Q: What does transition-state theory on r²SCAN+rVV10 (no better than guessing on published processes) give for the initial uptake of MoO2Cl2 after the inhibitor acetylacetone (enol) (100 Pa; a layer with a one-molecule gap in each cell wherever it stays) on bare Mo(110) versus AlN(0001), with NH2 on three in four of the top Al atoms and NH3 on the rest (precursor at 10 Pa) (remark: this method missed its lab check on sticking probabilities; first steps on ideal surfaces, not a film's selectivity; the limits are for a further step that takes 1 s or no time; this approach missed its lab check on selectivity; uptake on AlN is rough; uptake on Mo(110) may be too high)?
A: The log10 uptake-rate ratio, Mo(110) over AlN, at 250 °C (lower bound) is 2.1, the log10 uptake-rate ratio, Mo(110) over AlN, at 400 °C (lower bound) is 2.9, the log10 uptake-rate ratio, Mo(110) over AlN, at 550 °C (lower bound) is 3.4, the upper limit of log10(R_Mo(110)/R_AlN) for uptake at 250 °C is 5.4, the upper limit of log10(R_Mo(110)/R_AlN) for uptake at 400 °C is 5.5 and the upper limit of log10(R_Mo(110)/R_AlN) for uptake at 550 °C is 5.5.